Simulation summary

Ca3Cu2Zn2P4 (space group P-3m1), (01-13) surface, ending in Zn over P by DFT-r2SCAN => surface energy σ 0.85 J/m²
Al2Ca3O8Ti(1 0 0) surface (space group P21, #4), half a layer of O termination above 2 O by DFT-r2SCAN => surface energy σ 1.46 J/m²
AgO6PtTe(1 1 0) surface (space group C2/c, #15), PtO (out of PtTeO2) termination above half a layer of O, half a layer of O, TeO (out of PtTeO2) and O by DFT-r2SCAN => surface energy σ 1.36 J/m²
Gd5Ru2(1 1 0) surface (space group C2/c, #15), Gd termination above Ru by DFT-r2SCAN => surface energy σ 1.11 J/m²
Ge2LaRu2(1 0 1) surface (space group I4/mmm, #139), Ge termination above Ru by DFT-r2SCAN => surface energy σ 1.86 J/m²
CoInTiS3 (space group P21/m), (001) surface, ending in S over TiS by DFT-r2SCAN => surface energy σ 0.32 J/m²
magnesium niobate(1 0 0) surface (space group P42/mnm, #136), 3 O termination above MgNb2 by DFT-r2SCAN => surface energy σ 1.03 J/m²
Al2Zr3(1 0 0) surface (space group P42/mnm, #136), half a layer of Zr termination above 2 Al by DFT-r2SCAN => surface energy σ 1.88 J/m²